First-principles data

tetragonal CoPtNi3Al5 [P4mm, no. 99], neutral Co(Al) (site 5 of 5), 40-site supercell, all Δμ = 0 relative to the elemental phases / SevenNet-l3i5 (machine-learned potential) / defect formation enthalpy ΔHf: 1.39 eV
RuPd5GeSi2 [Amm2], (110) surface, 6.9 Å film / GGA-PBEsol / E_vac − EF: 4.72 eV
tetragonal Ce2Pt5RhB2 [I4/mmm, no. 139] / GGA-PBEsol (remark: doubtful: the cell and its end members may not have kept one structure) / mixing enthalpy with respect to Pm-3m CeRh3B and Pm-3m CePt3B: 10.87 meV per atom
Mg2Y2Ag3Au [I4mm] / LDA / density of electronic states g(E) within roughly 0.4 eV on either side of the Fermi level: 0.601 states/eV per atom
orthorhombic V2Pd [Fmmm, no. 69] / r²SCAN / V/N: 13.9 Å³ per atom
TiV2C2, (11-20)-oriented film, roughly 7 angstroms thick, using the ordered phase's crystallographic axes, outermost titanium atoms replaced by molybdenum / HSE / net magnetization: 0.22 μB per atom
monoclinic SnSi2Ge3 [Cc, no. 9], neutral Sn(i), 36-site supercell, all Δμ = 0 relative to the elemental phases / r²SCAN (remark: doubtful) / defect formation enthalpy ΔHf: 4.40 eV
IrPTe [P21/c] / LDA (remark: doubtful: it includes the strain energy of another functional's geometry) / ΔHf: -0.52 eV per atom
tetragonal SrRhIrGe2 [I-4m2, no. 119], neutral v(Ge), supercell of 25 atoms / HSE / density of electronic states g(E) within roughly 0.4 eV on either side of the Fermi level: 0.308 states/eV per atom
hexagonal Y3PtIn5 [P-62m, no. 189] / HSE / density of electronic states g(E) within roughly 0.2 eV on either side of the Fermi level: 0.231 states/eV per atom
orthorhombic CaNi2P4 [Fddd, no. 70], (0 1 0)-oriented surface, 9.2 Å thick / optPBE-vdW (remark: doubtful: it includes the strain energy of another functional's geometry) / specific surface energy: 1.07 J m⁻²
La2Mn3RhP4 [P-4m2], Cu substituting for Mn (site 3 of 3), 1 in 9 / HSE / spin polarization near the Fermi level: -11.46 % / max. atomic spin moment ms: 4.246 μ_B
rhombohedral Mn3Sb2 [R-3m, no. 166], (10-11)-oriented surface, 17.9 Å thick / SevenNet-l3i5 (machine-learned potential) / specific surface energy: 0.85 J m⁻²
orthorhombic V4MoCr3 [Pmmm, no. 47], Mn(Cr) (14-fold site), site fraction 1/12 / GGA-PBEsol / density of electronic states g(E) within roughly 0.4 eV on either side of the Fermi level: 0.899 states/eV per atom
HfSe3, S substituting for Se (3-fold site) in a sheet, 1 in 48 / r2SCAN+D3(BJ)-ATM / calculated largest spacing between adjacent energy levels near the Fermi level: 0.808 eV / calculated ε(lowest unoccupied) − ε(highest occupied): 0.808 eV
tetragonal Ru4Ir4Ni [I4/mmm, no. 139], (1 0 0)-oriented surface, 8.0 Å thick / r2SCAN+rVV10 / specific surface energy: 3.66 J m⁻²